BaO2S2SrZn2 [Amm2, orthorhombic] by r2SCAN+D3(BJ) => harmonic mean of the directional hole effective masses 0.713 mₑ, G_Hill 42.65 GPa, E_VRH 107.1 GPa, largest normal-mode wavenumber at the simulation cell's Brillouin-zone center 632.5 1/cm, ΔH_mix relative to SrZnOS (Cmcm) and BaZnOS (Cmcm) 5.967 meV atom⁻¹